{"formula": "Ge2SSe3", "sg": "C2", "xc": "GGA-PBEsol", "volume [Å³ per atom]": 26.0}
{"formula": "CoPdBiAs", "sg": "Pmm2", "xc": "r²SCAN", "volume [Å³ per atom]": 18.1}